gaseous OsI⁻ (quintet, anion of: osmium monoiodide) was studied in ωB97X-D3(BJ), where its Hirshfeld charge on the Os atom equals -0.54 e, its Hirshfeld charge on the I atom equals -0.46 e, its Hirshfeld spin population on the Os atom equals 3.74 and its Hirshfeld spin population on the I atom equals 0.26. the surface reaction Ta(CH3OH)(CH3O)2(NH)* → Ta(CH3O)2(NH)* + CH3OH* on the N termination of ε-phase TaN(10-11) was studied in harmonic transition-state theory on optB88-vdW//rev-vdW-DF2 (remark: the same calculation in rev-vdW-DF2 missed its lab check on barriers), where its log10 of the forward rate constant in s⁻¹ (200 °C) equals 8.9, its log10 of the forward rate constant in s⁻¹ (300 °C) equals 9.9, its log10 of the forward rate constant in s⁻¹ (400 °C) equals 10.5 and its log10 of the backward rate constant in s⁻¹ (300 °C, per site at unit coverages) equals 2.7. An O atom (bonded to 1 In, 1 Ga and 2 Zn; 2.77 Å from the defect) at interstitial H (charge +1; as a hydroxyl; nearest metals Zn at 2.5 Å, In at 2.5 Å, Zn at 2.8 Å, In at 2.8 Å and Zn at 2.8 Å) in a-InGaZnO (In:Ga:Zn = 1:3:6) was studied in r2SCAN meta-GGA (remark: not checked against measurements; a learned potential made the glass; without the cell's charged background, about 0.2 eV higher per unit of positive charge; with the core hole its sign may differ), where its initial-state O 1s binding-energy shift (relative to its element's mean in the defect-free film) equals 0.57 eV and its initial-state O 1s binding-energy shift (relative to the same atom without the defect) equals 0.04 eV. Within r²SCAN+rVV10//rev-vdW-DF2, RuH2(PF3)* → RuH(PF3)* + H* on the Al-terminated RuAl(100) surface (remark: this method puts whole depositions too far uphill) is found to have a reaction energy (each species adsorbed separately) of 0.97 eV. Within LC-ωPBE-D3(BJ)/SMD//B3LYP-D4 with no outer waters, the aqueous conversion of [SiF4(OH)]⁻ (trigonal bipyramidal, singlet) to [SiF4(OH)(H2O)]⁻ (octahedral, singlet) (balanced by liquid water) (remark: not checked against measurements) is found to have a standard Gibbs energy change at 25 °C of 32.6 kJ/mol. Within scalar-relativistic MP2, the S + Tl system (two neutral atoms in free space) (lowest-lying state found, central collision (b = 0), energy in the centre-of-mass frame) (remark: not checked against measurements) is found to have a distance of closest approach (at 300 eV) of 0.849 Å and a distance of closest approach (at 1000 eV) of 0.610 Å. Within scalar-relativistic MP2, the Cl + La system (two neutral atoms in free space) (ΔE = E_pair − ΣE_atom, lowest electronic state identified) (remark: not checked against measurements) is found to have an interaction energy (0.9 Å apart) of 249.4 eV, an interaction energy (1 Å apart) of 170.5 eV, an interaction energy (1.1 Å apart) of 116.9 eV, an interaction energy (1.2 Å apart) of 78.30 eV, an interaction energy (1.3 Å apart) of 51.95 eV and an interaction energy (1.4 Å apart) of 34.35 eV. C2H6* → C2H5* + H* on Co/Si-terminated CoSi(100) was studied in rev-vdW-DF2 (remark: this method missed its lab check), where its activation barrier from the adsorbed reactant equals 0.70 eV and its energy of the transition state relative to the gas-phase reactant equals 0.33 eV.